Calculated properties

We ran PBE+SOC on a sheet of HfZrS4 and found that its ionization potential is 6.4 eV.
We ran DFT-LDA on a 2D sheet of PbSeO3 (+1.5% biaxial strain in its plane) and found that its ionization potential is 6.3 eV.
When a sheet of Ga4TeSeS2 (+2% biaxial strain in its plane) is calculated with DFT (r2SCAN) (remark: doubtful), the ionization potential is 6.1 eV.
We ran rSCAN on a 2D sheet of In3Se2S (remark: doubtful) and found that its ionization potential is 6.4 eV.
When a 2D sheet of Hf3ZrSe8 (+2.25% biaxial strain in its plane) is calculated with RPBE+SOC, the ionization potential is 5.5 eV.
When a sheet of ZrSSe is calculated with rSCAN (remark: doubtful), the ionization potential is 6.2 eV.
When a sheet of GeSb2Se4 is calculated with DFT-LDA (remark: doubtful), the ionization potential is 5.1 eV.
When a sheet of GeSb2Te4 is calculated with HSEsol (remark: doubtful), the ionization potential is 5.3 eV.